MoOCl4 adsorbed on Si-terminated tetragonal MoSi2(112) precovered with 6.5 CH3 per nm², 1.24 nm² cell
functional: rev-vdW-DF2
remark: this method missed its lab check on clean surfaces; the surface itself rearranges; the layer rearranges into a higher form than its reference, and a lower one may exist; an adsorbed state may be short-lived; the layer has a lower arrangement that the search missed; may include a further rebuilding of the surface
adsorption energy E_ads (negative = bound): -1.51 eV

H2 adsorbed on fluorinated rutile SnO2(110), with 4.7 terminal F and 4.7 bridging F per nm², coverage 0.78 per nm², intact
functional: rev-vdW-DF2//r²SCAN+rVV10
remark: not checked against measurements; depends on the slab's thickness
adsorption energy (negative if bound): -0.07 eV

adsorbed N2H4 on Ir(211) bearing 1.6 preadsorbed 1,1,1,5,5,5-hexafluoroacetylacetonate (hfac) groups per nm², 1.82 nm² cell, hfac: hexafluoroacetylacetonate
functional: rev-vdW-DF2
remark: this method missed its lab check on clean surfaces
adsorption energy E_ads (negative = bound): -2.77 eV

Hf(NMe2)4 adsorbed on β-Si3N4(0001) with 6.0 Cl and 6.0 NH per nm², coverage 0.67 × 10¹⁴ cm⁻², molecular state
functional: r²SCAN+rVV10
remark: not checked against measurements
adsorption energy (negative if bound): -0.58 eV

Al(CH3)3 on Al/Ir-terminated IrAl(110) with 2.9 preadsorbed CH2CHCH2 per nm², 1.02 nm² surface supercell
functional: r²SCAN+rVV10//rev-vdW-DF2
remark: the same calculation in rev-vdW-DF2 missed its lab check on clean surfaces; a bond is so stretched that an adsorbate may be little more than its pieces; an adsorbed state may be short-lived; it may split as it lands
adsorption energy E_ads (negative = bound): -1.84 eV
change in adsorbate binding energy from the clean surface (positive = weakened, negative = strengthened): 0.23 eV

adsorbed WCl5 on hydroxylated bixbyite-type Y2O3(111), 3.1 bridging OH/nm², coverage 0.52 × 10¹⁴ cm⁻², molecular state
functional: RPBE-D3//r²SCAN+rVV10
remark: not checked against measurements; at best metastable, as a reacted form is lower in r2SCAN+rVV10; a bond of the surface opens
adsorption energy (negative if bound): -3.55 eV

AlMe2(OiPr) adsorbed on hydroxylated bixbyite In2O3(111), with 3.4 bridging OH per nm², coverage 0.56 per nm², intact
functional: RPBE-D3//r²SCAN+rVV10
remark: not checked against measurements; counts from the monomer, though the vapour can be largely dimers
adsorption energy (negative if bound): -2.38 eV

RuCp2 adsorbed on bare Si(111), with adatoms and rest atoms (2×2), coverage 0.65 × 10¹⁴ cm⁻², molecular state
functional: r²SCAN+rVV10
remark: this method missed its lab check; partly dissociated, with a bond stretched by over 18%
adsorption energy (negative if bound): -2.15 eV

CH3 adsorbed on Mo(321) precovered with 3.6 N(CH3)2 per nm², 1.11 nm² cell
functional: rev-vdW-DF2
remark: this method missed its lab check on clean surfaces
adsorption energy E_ads (negative = bound): -2.32 eV
change in adsorbate binding energy from the clean surface (positive = weakened, negative = strengthened): 0.50 eV

H2O adsorbed on Al/Co-terminated CoAl(110) precovered with 13.2 O per nm², 0.91 nm² cell
functional: r²SCAN+rVV10//rev-vdW-DF2
remark: the same calculation in rev-vdW-DF2 missed its lab check on clean surfaces; the surface itself rearranges; the energy of spin polarization is rev-vdW-DF2's; the layer rearranges into a higher form than its reference, and a lower one may exist; may include a further rebuilding of the surface; the slab's lower magnetic state isn't used
adsorption energy E_ads (negative = bound): -2.45 eV
change in adsorbate binding energy from the clean surface (positive = weakened, negative = strengthened): -1.97 eV

NH2 adsorption complex on clean Ag(111), coverage 0.87 × 10¹⁴ cm⁻², molecular state
functional: vdW-DF2
remark: the same calculation in r2SCAN+rVV10 missed its lab check
adsorption energy (negative if bound): -1.63 eV

Cl2 on the aminated (001) surface of monoclinic HfO2, carrying 3.8 bridging NH2 and 3.8 bridging OH groups per nm², coverage 0.95 × 10¹⁴ cm⁻², molecular state
functional: HSE06-D3//r²SCAN+rVV10
remark: not checked against measurements; the surface is metastable, as it has a lower form; at best metastable, as a reacted form is lower in r2SCAN+rVV10; a bond of the surface opens
adsorption energy (negative if bound): -0.42 eV

CoCp(CO)2 adsorbed on Ge(100)-(2×1), with one OH and one H on each dimer, and every OH on the same side of the row, coverage 0.78 × 10¹⁴ cm⁻², molecular state
functional: rev-vdW-DF2//r²SCAN+rVV10
remark: not checked against measurements; at best metastable, as a reacted form is lower in r2SCAN+rVV10
adsorption energy (negative if bound): -0.58 eV

MeOH adsorbed on GaN(0001), with three F for every four top Ga atoms, coverage 0.95 × 10¹⁴ cm⁻², molecular state
functional: RPBE-D3//r²SCAN+rVV10
remark: not checked against measurements; the slab has an unscreened polarization field; a bond of the surface opens
adsorption energy (negative if bound): -1.69 eV

CF2 adsorbed on bare InAs(110), coverage 0.64 per nm², intact
functional: HSE06-D3//r²SCAN+rVV10
remark: the same calculation in r2SCAN+rVV10 missed its lab check; a bond of the surface opens
adsorption energy (negative if bound): -1.02 eV

HCl adsorbed on Al/Ni-terminated NiAl(110) precovered with 12.8 H per nm², 0.94 nm² cell
functional: rev-vdW-DF2
remark: this method missed its lab check on clean surfaces
adsorption energy E_ads (negative = bound): -0.23 eV
change in adsorbate binding energy from the clean surface (positive = weakened, negative = strengthened): 0.01 eV

Si-terminated HfSi(210) slab with SiBr3I adsorbed (bulk axes b < c < a)
functional: rev-vdW-DF2
remark: this method missed its lab check; an adsorbate has partly split; a pose with a barely broken bond is lower; some starts fell apart, so it may be short-lived
adsorption energy E_ads (negative = bound): -2.50 eV
formation energy w.r.t. HBr(g) + SiH4(g) + HI(g) + H2(g): -5.40 eV

O3 adsorbed on Rh(211) precovered with 7.5 O per nm², 1.07 nm² cell
functional: r²SCAN+rVV10//rev-vdW-DF2
remark: the same calculation in rev-vdW-DF2 missed its lab check on clean surfaces; a stray imaginary mode, so a lower structure may lie near; an adsorbed state may be short-lived; it may split as it lands; the slab's lower magnetic state isn't used
adsorption energy E_ads (negative = bound): -2.42 eV
change in adsorbate binding energy from the clean surface (positive = weakened, negative = strengthened): 0.96 eV

SiCl2 adsorbed on CsCl-type RuSi(110), Ru/Si termination, Si precoverage 14.4 nm⁻², 0.97 nm² surface supercell
functional: RPBE//rev-vdW-DF2
remark: the same calculation in rev-vdW-DF2 missed its lab check on clean surfaces; the surface itself rearranges
adsorption energy E_ads (negative = bound): -1.03 eV
change in adsorbate binding energy from the clean surface (positive = weakened, negative = strengthened): 0.79 eV

MeOH adsorbed on fluorinated wurtzite ZnO(0001), with 5.6 bridging F per nm², coverage 0.92 × 10¹⁴ cm⁻², molecular state
functional: RPBE-D3//r²SCAN+rVV10
remark: not checked against measurements; the slab has an unscreened polarization field; a bond of the surface opens
adsorption energy (negative if bound): -1.16 eV

Si3H8 adsorbed on Co/Si-terminated CoSi(100) precovered with 1.9 (EtCp) per nm², 1.56 nm² cell
functional: optB88-vdW//rev-vdW-DF2
remark: the same calculation in rev-vdW-DF2 missed its lab check on clean surfaces; it may split as it lands
adsorption energy E_ads (negative = bound): -2.64 eV

AlH(CH3)2 adsorbed on Al/Rh-terminated RhAl(110) precovered with 15.8 Rh per nm², 1.01 nm² cell
functional: rev-vdW-DF2
remark: this method missed its lab check on clean surfaces; a bond is so stretched that an adsorbate may be little more than its pieces; a pose with a barely broken bond is lower; an adsorbed state may be short-lived; it may split as it lands
adsorption energy E_ads (negative = bound): -3.20 eV
change in adsorbate binding energy from the clean surface (positive = weakened, negative = strengthened): -0.77 eV

SiMe3(NMe2) adsorbed on Cu(100), with half a layer of Cl in fourfold hollows (c(2×2)), coverage 0.99 × 10¹⁴ cm⁻², molecular state
functional: r²SCAN+rVV10
remark: not checked against measurements
adsorption energy (negative if bound): -0.58 eV

O3 adsorbed on Ru(0001) precovered with 9.8 CO per nm², 1.02 nm² cell
functional: optB88-vdW//rev-vdW-DF2
remark: the same calculation in rev-vdW-DF2 missed its lab check on clean surfaces; an adsorbed state may be short-lived; it may split as it lands
adsorption energy E_ads (negative = bound): -3.08 eV